| crystal | case | method | remark | formation energy at the electrode's Fermi level (against N2 molecules) [eV] |
|---|---|---|---|---|
| nitrogen vacancy in a stack of (001)-oriented monoclinic HfO2 between two TiN(111) electrodes | 3.5 Å deep in the electrode from interface 1, site with 6 Ti nearest neighbours, areal density 6.3×10¹³ cm⁻² | DFT (r2SCAN) | one site in one model; not checked against measurements | 3.16 |